Computed values

- L12 CrPd<sub>3</sub>, W<sub>Cr</sub> center, 1 out of 8: r2SCAN density of states within about 0.4 eV of the Fermi level 0.978 states/eV per atom, spin polarisation near the Fermi level 7.28 %, net spin moment of the cell 2.757 μB, largest spin moment on one atom 3.568 μB
- cubic NiBi<sub>2</sub> [Pa-3, #205]: vdW-DF3-opt1 density of states within about 0.4 eV of the Fermi level 0.572 states/eV per atom
- Cu3Au-type VPt<sub>3</sub>, As<sub>V</sub> center, doped with 12.5% arsenic: PBEsol density of states within about 0.4 eV of the Fermi level 1.039 states/eV per atom, spin polarisation near the Fermi level 50.74 %, net spin moment of the cell 8.546 μB, largest spin moment on one atom 1.347 μB
- orthorhombic RuCoAl<sub>2</sub> [Pmm2, #25]: r2SCAN density of states within about 0.4 eV of the Fermi level 0.539 states/eV per atom
- tetragonal Mg<sub>2</sub>ZrSc<sub>5</sub>Ru<sub>4</sub> [I4/mmm, #139]: PBEsol density of states within about 0.4 eV of the Fermi level 0.513 states/eV per atom, energy of mixing from MgSc3Ru2 and MgZr3Ru2 in the P4/mmm structure -31.86 meV/atom
- orthorhombic W<sub>2</sub>Co<sub>4</sub>NiPt [Cmmm, #65]: r2SCAN density of states within about 0.4 eV of the Fermi level 0.869 states/eV per atom, energy of mixing from WCo2Pt and WCo2Ni in the P4/mmm structure -3.101 meV/atom
- monoclinic Ta<sub>2</sub>NiSi<sub>2</sub> [C2/m, #12]: BLYP density of states within about 0.4 eV of the Fermi level 0.293 states/eV per atom
- Ti7CN6 [C2/m], neutral Ti vacancy (site 1 of 4), 42-atom cell: PBEsol density of states within about 0.4 eV of the Fermi level 0.342 states/eV per atom
- tetragonal Rh<sub>2</sub>CuAl [P4/mmm, #123]: r²SCAN+SOC density of states within about 0.4 eV of the Fermi level 0.807 states/eV per atom
- hexagonal TaW<sub>4</sub>N<sub>5</sub> [P-6m2, #187], O<sub>N</sub> center (site 1 of 3), 1 out of 20: r2SCAN (remark: doubtful: the cells may differ in a second way, such as a distortion that only some of them made, so their differences needn't come from the stated change) density of states within about 0.4 eV of the Fermi level 0.388 states/eV per atom
- cubic U<sub>3</sub>Bi<sub>4</sub> [I-43d, #220], Sn<sub>Bi</sub> center, doped with 12.5% tin: SCAN+rVV10 density of states within about 0.4 eV of the Fermi level 3.008 states/eV per atom, spin polarisation near the Fermi level 80.21 %, net spin moment of the cell 14.6 μB, largest spin moment on one atom 2.345 μB
- tetragonal In<sub>2</sub>BiSb [P4mm, #99]: OFR2 density of states within about 0.4 eV of the Fermi level 0.336 states/eV per atom, energy of mixing from InBi and InSb in the P4/nmm structure 0.615 meV/atom
- tetragonal ScZrP<sub>2</sub> [P4/mmm, #123], B<sub>P</sub> center (next to 2 Sc and 4 Zr), 1 out of 16: HSE06 density of states within about 0.4 eV of the Fermi level 0.236 states/eV per atom
- BiCo2F9 [P321], O substituting for F (next to 1 Co), 1 in 27: PBEsol (remark: not the ground state) density of states within about 0.4 eV of the Fermi level 0.582 states/eV per atom, spin polarisation near the Fermi level -63.76 %, net spin moment of the cell 22.08 μB, largest spin moment on one atom 3.006 μB
- tetragonal TaMoN [P4/nmm, #129], Mn<sub>Ta</sub> center, 1 out of 8: PBEsol density of states within about 0.4 eV of the Fermi level 0.344 states/eV per atom, spin polarisation near the Fermi level 14.66 %, net spin moment of the cell 3.604 μB, largest spin moment on one atom 3.406 μB
- TaMoCN [P3m1], neutral Mo vacancy (site 2 of 2), 32-atom cell: r2SCAN density of states within about 0.4 eV of the Fermi level 0.354 states/eV per atom
- tetragonal Nb<sub>3</sub>MoAl<sub>4</sub> [I4mm, #107]: HSE06 density of states within about 0.4 eV of the Fermi level 0.472 states/eV per atom, energy of mixing from MoAl and NbAl in the P4/nmm structure 4.824 meV/atom
- monoclinic Ga<sub>3</sub>PAs<sub>2</sub> [C2/m, #12]: HSE06 density of states within about 0.4 eV of the Fermi level 0.402 states/eV per atom
- MgAgSe2O6 [C2/m]: mBEEF density of states within about 0.4 eV of the Fermi level 0.210 states/eV per atom
- orthorhombic Ir<sub>2</sub>Si [Pnma, #62], Ge<sub>Si</sub> center, 1 out of 8: AM05 density of states within about 0.4 eV of the Fermi level 0.498 states/eV per atom
- Pd5Al3 [Pbam], Ga substituting for Al (8-fold site), 1 in 12: HSE06 density of states within about 0.4 eV of the Fermi level 0.271 states/eV per atom
- cubic chromium [Pm-3n, #223], Y<sub>Cr</sub> center (12-fold site), 1 out of 32: r2SCAN density of states within about 0.4 eV of the Fermi level 0.873 states/eV per atom
- cubic ZrNi<sub>4</sub>Ga [F-43m, #216], Cd<sub>Ga</sub> center, 1 out of 4: optB88-vdW density of states within about 0.4 eV of the Fermi level 0.794 states/eV per atom
- trigonal TaNb<sub>9</sub>C<sub>5</sub> [P3m1, #156], B<sub>C</sub> center (site 2 of 5), doped with 20% boron: r2SCAN density of states within about 0.4 eV of the Fermi level 0.465 states/eV per atom